Calculated properties

Task: estimate the one-shot HSE06 on r2SCAN+rVV10 orbitals and geometries result for a freestanding (111)-oriented Hf0.5Zr0.5O2 thin film 5 cation layers thick, cut from the ferroelectric orthorhombic Pca2_1 phase (polar axis c, Hf and Zr in alternate planes, with 4 HF taken up on each face per 45 Å² cell) (remark: not checked against measurements).
Answer: energy of the crystal that it was cut from relative to the bulk monoclinic (P21/c) phase 66.1 meV per cation

Q: What does r2SCAN+rVV10 give for a free-standing (111) slab of nonpolar orthorhombic (Pbcn) ZrO2 with 5 cation layers (indexed on a 5.0 × 5.6 × 5.2 Å cell, with 2 × (O replaced by 2 F) on each face per 48 Å² cell) (remark: not checked against measurements)?
A: The energy of the crystal that it was cut from relative to the bulk monoclinic (P21/c) phase is 142.5 meV per cation.

Task: estimate the one-shot HSE06 on r2SCAN+rVV10 orbitals and geometries result for a freestanding nanosheet of polar Pmn2_1-phase HfO2 with (011) faces and 5 cation layers (indexed on a 3.4 × 5.1 × 3.8 Å cell, with 2 H2O taken up on each face per 43 Å² cell, faces named by its polarization as cut) (remark: not checked against measurements).
Answer: energy of the crystal that it was cut from relative to the bulk monoclinic (P21/c) phase 136.2 meV per cation